Simulation summary

With rSCAN, we obtain for Ag a density of states within about 0.2 eV of the Fermi level of 0.257 states/eV per atom and a mean Fermi velocity of 14.72 10⁵ m/s.

With r2SCAN, we obtain for MnNi3Al2 (P4/mmm) (-0.75% uniaxial deformation along [100]) a density of states within about 0.2 eV of the Fermi level of 0.488 states/eV per atom, a spin polarisation near the Fermi level of -27.73 % and a largest spin moment on one atom of 3.749 μB.